Computed values

Within r2SCAN ΔSCF on r2SCAN+rVV10 geometries, a surface Hf atom (bonded to 6 O, and to S of the adsorbate; 2.0 Å below the adsorbate-free surface's top heavy atom; one of 2 alike) beside the adsorbed product of the step OH* + EtSH → SEt* + H2O on hydroxylated (-111) face of monoclinic-phase HfO2 bearing 2.3 terminal and 2.3 bridging OH groups per square nanometer (coverage = 0.76/nm2) (remark: its lab check passed, but had no case like this; the product may have lower forms; less sure for a transition metal in a compound) is found to have a ΔBE(Hf 4f7/2) vs. the substrate peak of -0.03 eV, a Hf 4f7/2 CLS in the initial-state approximation, relative to the substrate peak of 0.04 eV and a relaxation contribution to the Hf 4f7/2 chemical shift with respect to the substrate peak of -0.07 eV.